First-principles data

| Formula | Symmetry | Functional | Remark | Energy of mixing ΔE_mix (reference states: MoFeB and MoCoB, both in space group P-62m) [meV/atom] |
|---|---|---|---|---|
| Mo3FeCo2B3 | #38 | PBE | doubtful: it includes the strain energy of another functional's geometry | -2.784 |